Computed values

LaB12 in Fm-3m, (001) surface, 3.8 Å film | PBE+D3 | γ_surf: 3.6 J m⁻²
body-centered cubic Mo, substitutional hafnium, substituted fraction x = 1/32 | DFT-PBE | DOS near E_F (about ±0.4 eV): 0.644 states/eV per atom
AuAg3 in P6_3/mmc, hexagonal, (0001)-oriented surface, 7.2 Å thick layer | WC (remark: doubtful: it includes the strain energy of another functional's geometry) | γ_surf: 1.2 J m⁻²
Ag6AsPS8 in Pm, monoclinic | DFT-PBEsol | formation energy: -0.1 eV/atom